DFT results

| compound | symmetry | functional | remark | formation energy referenced to the I4/m phases of Ag$_4$TeSe$_5$ and Ag$_4$TeS$_5$ [meV atom⁻¹] |
|---|---|---|---|---|
| monoclinic ordered Ag$_2$Te$_{0.5}$Se$_{0.5}$S$_2$ | Cm | r²SCAN | doubtful: the cell and its end members may not have kept one structure | 2.520 |